DFT results

Compound; Space group; Functional; Formation energy [eV per atom]
Y₅CuTe₄; I4/m; HSE06; -1.26
TlAsSe₃; P2₁; HSE06+D3; -0.19
LiSrBi; Pnma; r²SCAN; -1.01
ZrTi₇Sn₁₆O₃₂; I222; r2SCANh; -2.22
A15 Nb₃Os; -; r²SCAN; -0.31
Mg₄Au₃Ge; P4/mmm; r²SCAN; -0.47
ordered Ta₁.₅Nb₀.₅Se; P4mm; rev-vdW-DF2; -0.49
VFe₁₄Al; Cmmm; r²SCAN; -0.08